First-principles data

Within DFT (r2SCAN), substitutional carbon on the oxygen site complexed with substitutional gallium on the indium site in c-indium sesquioxide (charge +4, C1 symmetry, local vibrational mode: the highest of 3 found about its light atoms, an asymmetric O-C-O stretch) (remark: the defect has a further local mode, which wasn't calculated) is found to have a fraction of the mode's kinetic energy localized on the defect's C atom of 0.68, a mode kinetic energy fraction on O at 1.27 Å from the defect C atom (higher value of 2 such neighbors) of 0.22, a fraction of the mode's kinetic energy on an O atom 1.27 Å from the defect's C (smaller fraction of 2 such atoms) of 0.10 and an angle of the mode eigenvector to a ⟨110⟩ axis at the defect's carbon atom of 11 deg.

Al on La's site next to N on O's site in hexagonal La2O3 [P-3m1] (charge +2, at a 4-fold site of O, C1 symmetry, local vibrational mode: the 3rd highest of 5, mainly a stretch of O-Al) was studied in DFT (r2SCAN), where its fraction of the mode's kinetic energy on one O atom 1.79 Å from the defect Al atom equals 0.54, its mode kinetic energy fraction on O at 1.78 Å from the defect Al atom (higher value of 2 such neighbors) equals 0.17, its fraction of the mode's kinetic energy localized on the defect's Al atom equals 0.16 and its fraction of the mode's kinetic energy on an O atom 1.78 Å from the defect's Al (smaller fraction of 2 such atoms) equals 0.10.

Within DFT (r2SCAN), Si on Ga's site next to Zn on Ga's site in wurtzite GaN [P63mc] (charge 0, C1 symmetry, local vibrational mode: the 6th highest of 8, in a phonon gap) is found to have a fraction of the mode's kinetic energy localized on the defect's Si atom of 0.42, a fraction of the mode's kinetic energy on one N atom 1.78 Å from the defect Si atom of 0.10, a fraction of the mode's kinetic energy on one N atom 1.74 Å from the defect Si atom of 0.08, a mode kinetic energy fraction on N at 1.79 Å from the defect Si atom (higher value of 2 such neighbors) of 0.07, a kinetic energy distribution (KED) fraction for one gallium atom in the vicinity of the defect of 0.06 and a fraction of the mode's kinetic energy on an N atom 1.79 Å from the defect's Si (smaller fraction of 2 such atoms) of 0.05.

Substitutional magnesium on the zinc site complexed with substitutional silicon on the zinc site in wurtzite zinc(II) oxide (charge +2, Cs symmetry, local vibrational mode: the 2nd highest of 9 found about its light atoms) was studied in DFT (r2SCAN) (remark: further local modes may be missing), where its fraction of the mode's kinetic energy localized on the defect's Si atom equals 0.46, its KE(O)/KE(mode) for O at 1.66 Å from defect Si (maximum over 3 such atoms) equals 0.23, its mode kinetic energy fraction on O at 1.66 Å from the defect Si atom (2nd highest value among 3 such neighbors) equals 0.15, its mode kinetic energy fraction on O at 1.66 Å from the defect Si atom (3rd highest value among 3 such neighbors) equals 0.10, its fraction of the mode's kinetic energy on one O atom 1.67 Å from the defect Si atom equals 0.04 and its angle of the mode eigenvector to the crystallographic c axis at the defect's silicon atom equals 70 deg.

Si on Ga's site next to a vacancy of In in CuAu-I ordered InGaAs2 [P-4m2] (In and Ga in alternate (001) planes (the real alloy is mostly random), charge 0, C1 symmetry, local vibrational mode: the 3rd highest of 3) was studied in DFT (r2SCAN), where its fraction of the mode's kinetic energy localized on the defect's Si atom equals 0.82, its mode kinetic energy fraction on As at 2.42 Å from the defect Si atom (higher value of 2 such neighbors) equals 0.07, its fraction of the mode's kinetic energy on one As atom 2.43 Å from the defect Si atom equals 0.05, its fraction of the mode's kinetic energy on an As atom 2.42 Å from the defect's Si (smaller fraction of 2 such atoms) equals 0.03 and its angle of the mode eigenvector to the crystallographic c axis at the defect's silicon atom equals 79 deg.

Substitutional carbon on the sulfur site complexed with substitutional carbon on the sulfur site in tungstenite (tungsten disulphide) [P6_3/mmc] (2H polytype, at the measured lattice, charge -2, D3h symmetry, local vibrational mode: the 2nd highest of 5, shared by the defect's C and C, 2-fold degenerate) was studied in DFT (r2SCAN), where its modal KE fraction on the other defect C equals 0.54 and its KE(C)/KE(mode) for one of the defect's two C atoms equals 0.45.

Within DFT (r2SCAN), a carbon interstitial complexed with an oxygen interstitial in 4H-carborundum [P6_3mc] (4H polytype, charge -1, Cs symmetry, local vibrational mode: the 4th highest of 5 found about its light atoms, mostly of atoms other than the defect's C and O, in a phonon gap) is found to have a fraction of the mode's kinetic energy localized on the defect's O atom of 0.03, a fraction of the mode's kinetic energy on a Si atom 1.94 Å from the defect's O atom (larger fraction of 2 such atoms) of 0.03 and a fraction of the mode's kinetic energy on a Si atom 1.94 Å from the defect's O atom (smaller fraction of 2 such atoms) of 0.02.

Within DFT (r2SCAN), substitutional oxygen on the phosphorus site complexed with substitutional silicon on the gallium site in zinc blende gallium(III) phosphide [F-43m] (charge 0, Cs symmetry, local vibrational mode: the 6th highest of 6, in a phonon gap) is found to have a fraction of the mode's kinetic energy on a P atom 2.38 Å from the defect's Si atom of 0.34, a fraction of the mode's kinetic energy localized on the defect's Si atom of 0.14, a kinetic energy distribution (KED) fraction for one gallium atom in the vicinity of the defect of 0.07, a fraction of the mode's kinetic energy on a Ga atom 1.97 Å from the defect's O atom of 0.06 and a fraction of the mode's kinetic energy localized on the defect's O atom of 0.03.

Within DFT (r2SCAN), substitutional zinc on the copper site complexed with a hydrogen interstitial in Cu2O (dicopper oxide) [Pn-3m] (charge 0, C1 but nearly Cs symmetry, local vibrational mode: the highest of 3, mainly a stretch of Zn-H) (remark: the structure may be metastable in r2SCAN) is found to have a fraction of the mode's kinetic energy localized on the defect's H atom of 0.98 and an angle of the mode eigenvector to a ⟨111⟩ axis at the defect's hydrogen atom of 6 deg.

Substitutional oxygen on the phosphorus site complexed with a hydrogen interstitial in cubic indium(III) phosphide [F-43m] (charge +2, Cs symmetry, local vibrational mode: the 4th highest of 5, in a phonon gap) was studied in DFT (r2SCAN) (remark: the structure may be metastable in r2SCAN), where its fraction of the mode's kinetic energy localized on the defect's O atom equals 0.72, its mode kinetic energy fraction on In at 2.29 Å from the defect O atom (higher value of 2 such neighbors) equals 0.09, its fraction of the mode's kinetic energy on an In atom 2.29 Å from the defect's O (smaller fraction of 2 such atoms) equals 0.09 and its angle of the mode eigenvector to a ⟨100⟩ axis at the defect's oxygen atom equals 19 deg.

Substitutional tin on the germanium site complexed with a fluorine interstitial in zinc blende SiGe (an ordered alloy, charge -1, C3v symmetry, local vibrational mode: the 3rd highest of 3, 2-fold degenerate, in a phonon gap) was studied in DFT (r2SCAN) (remark: may depend on the cell's size and k-points), where its fraction of the mode's kinetic energy localized on the defect's F atom equals 0.71 and its kinetic energy distribution (KED) fraction for one germanium atom in the vicinity of the defect equals 0.04.

Within DFT (r2SCAN), substitutional carbon on the arsenic site complexed with a hydrogen interstitial in zinc blende aluminium arsenide (charge -2, C2v symmetry, local vibrational mode: the 3rd highest of 14, a bend or wag of H across its bonds to Al and Al) is found to have a fraction of the mode's kinetic energy localized on the defect's H atom of 0.95, a fraction of the mode's kinetic energy localized on the defect's C atom of 0.03 and an angle of the mode eigenvector to a ⟨110⟩ axis at the defect's hydrogen atom of 0 deg.